Calculated properties

[DFT-PBE] Sr2TiSnO6 [P4/mmm], +6.75% shear strain between [110] and [001]: mean distance to the nearest neighbour = 2.137 Å, shortest distance from Sn to its first shell of neighbours = 2.022 Å, longest distance from Sn to its first shell of neighbours = 2.065 Å
[DFT-PBEsol] VTaC2 [R-3m, No. 166], uniaxially strained by +2.25% along [0001]: volume = 10.1 Å³/atom
[DFT-PBE] GeBi2Te4, free-standing 2D crystal: lattice constant a = 4.340 Å, mean distance to the nearest neighbour = 3.038 Å, height between the outermost atoms = 11.33 Å
[DFT-PBEsol] CaCo4O8 [R-3m], +2% uniaxial strain along [0001]: mean transverse strain = -0.208 %